Computed values

We ran r2SCAN on alpha-Al3Dy and found that its heat of formation is -0.47 eV atom⁻¹.
We ran r²SCAN+rVV10 on GaInCu2S4 (space group I-42m) and found that its heat of formation is -0.67 eV atom⁻¹.
When SnLiF5 (space group C2/c) is calculated with r2SCAN, the heat of formation is -2.82 eV atom⁻¹.
When As2Cl (space group C2/m) is calculated with r²SCAN+rVV10, the heat of formation is -0.36 eV atom⁻¹.